DFT results

Calculations on rhombohedral Cs<sub>2</sub>U<sub>3</sub>ReO<sub>12</sub> (cesium uranium rhenium oxide) [R-3m] with hybrid DFT (HSE06) yield a calculated band gap of 2.4 eV.
Calculations on monoclinic LiCaCoF<sub>6</sub> (lithium calcium cobalt fluoride) [C2/c] with r²SCAN+U yield a calculated band gap of 2.5 eV.
Calculations on tetragonal CaEuH<sub>2</sub>Br<sub>2</sub> [P4mm] with hybrid DFT (HSE06) yield a calculated band gap of 2.8 eV.
With DFT (r2SCAN), we obtain for AcNiSi3 [I4mm] a calculated band gap of 0.0 eV.
With hybrid DFT (HSE06), we obtain for monoclinic YZrF<sub>7</sub> (yttrium zirconium fluoride) [P2<sub>1</sub>] a calculated band gap of 8.4 eV.
Calculations on monoclinic Rb<sub>2</sub>KPuF<sub>6</sub> (rubidium potassium plutonium fluoride) [P2<sub>1</sub>/c] with DFT (r2SCAN) yield a calculated band gap of 1.4 eV.
With hybrid DFT (HSE06), we obtain for orthorhombic RbAlTiO<sub>4</sub> (rubidium aluminum titanium oxide) [Pna2<sub>1</sub>] a calculated band gap of 6.2 eV.
Calculations on orthorhombic BaDyCo<sub>4</sub>O<sub>7</sub> (barium dysprosium cobalt oxide) [Cmc2<sub>1</sub>] with r²SCAN+U (remark: 4f levels left out) yield a calculated band gap of 1.1 eV.
With DFT (r2SCAN), we obtain for Fe7Co [R-3m] a calculated band gap of 0.0 eV.
Calculations on tetragonal Ba<sub>12</sub>SrCa<sub>3</sub> intermetallic [P4/mmm] with DFT (r2SCAN) yield a calculated band gap of 0.0 eV.
Calculations on monoclinic Tl<sub>3</sub>Cu<sub>3</sub>V<sub>2</sub>S<sub>8</sub> (thallium copper vanadium sulfide) [C2] with hybrid DFT (HSE06) yield a calculated band gap of 2.0 eV.
With hybrid DFT (HSE06), we obtain for rhombohedral CrSn<sub>3</sub>Se<sub>6</sub> (chromium tin selenide) [R3] a calculated band gap of 0.0 eV.
With r²SCAN+U, we obtain for Pb2CrUO6 [C2/m] a calculated band gap of 2.0 eV.
With hybrid DFT (HSE06), we obtain for orthorhombic BaHfSe<sub>3</sub> (barium hafnium selenide) [Cmcm] a calculated band gap of 0.9 eV.
Calculations on rhombohedral CsTl<sub>2</sub>V<sub>3</sub>F<sub>12</sub> (cesium thallium vanadium fluoride) [R-3m] with r²SCAN+U yield a calculated band gap of 1.4 eV.
With r²SCAN+U, we obtain for tetragonal UGeO<sub>4</sub> [I4<sub>1</sub>/amd] a calculated band gap of 1.6 eV.